DFT results

crystal; space group; functional; result
Hg2SnS2Br2; P21/c, No. 14; r2SCAN+rVV10; "band-gap shift per unit pressure -52.4 meV/GPa; calculated dE_g/d ln V 1.25 eV; calculated dE_g^dir/d ln V 1.22 eV; bulk modulus −V(∂P/∂V) 23.8 GPa"
CaPdPtGe2; P4/nmm, No. 129; r2SCAN; "closest Pt–Ge contact distance 2.46 Å; closest Pd–Ge contact distance 2.52 Å; closest Ca–Pt contact distance 3.29 Å"
Na2AsTe2; P212121, No. 19; r2SCAN+rVV10 shifted to the HSE06 gap; "refractive index for 589 nm light polarised parallel to the a-axis 3.47; n (E ∥ b, λ = 589 nm) 2.95; index of refraction along c at a wavelength of 589 nm 3.45"
HfTi2Ru3; P4/mmm; r2SCAN; "Hf 5d electron count per atom (filled states) 2.9; Hf 5d-band center vs. EF (occupied states) -3.15 eV; Ti 3d electron count per atom (filled states) 2.7; Ti 3d-band center vs. EF (occupied states) -2.72 eV; Ru 4d electron count per atom (filled states) 7.4; Ru 4d-band center vs. EF (occupied states) -2.98 eV"
SrCaSn2S4; P2/m, No. 10; r2SCAN+rVV10; "hole effective mass at 6 degrees from the direction perpendicular to the ab plane 0.32 m_e; m* of holes at 6° from the a-axis 0.40 m_e; hole mass along the b-axis 0.42 m_e"
SrLaReN4; P21/m, No. 11; r2SCAN; average volume per atom 17.6 Å3/atom
RbSbClF3; P-1; r2SCAN; average volume per atom 21.6 Å3/atom
La2CoAgIn; P4/mmm, No. 123; r2SCAN; "plasma energy 3.46 eV; Fermi-surface rms average of vF 3.85 ×10⁵ m/s; resistivity–mean free path product (ρλ) 18.2 ×10⁻¹⁶ Ω m²; lowest Drude plasma frequency 2.80 eV; largest principal plasma frequency 3.75 eV; resistivity–mean free path product along the best axis 16.1 ×10⁻¹⁶ Ω m²"
ThRu; Cmcm, No. 63; r2SCAN; DOS at EF with SOC 0.61 per eV per atom
Nb2NiSe2S4; C2/m, No. 12; r2SCAN+rVV10; bulk modulus B0 46 GPa
SrFe2AsN; Cmcm, No. 63; r2SCAN; "strontium 4d density of states at the Fermi energy per eV per strontium atom 0.038; iron 3d density of states at the Fermi energy per eV per iron atom 0.20; arsenic 4s density of states at the Fermi energy per eV per arsenic atom 0.004; arsenic 4p density of states at the Fermi energy per eV per arsenic atom 0.023; nitrogen 2p density of states at the Fermi energy per eV per nitrogen atom 0.043"
La6YAg5; Cmmm; r2SCAN; "interband ε2 at 0.5 eV 97; interband ε2 at 0.75 eV 68; interband ε2 at 1 eV 44; interband ε2 at 1.25 eV 30; interband ε2 at 1.5 eV 21; interband ε2 at 2 eV 15"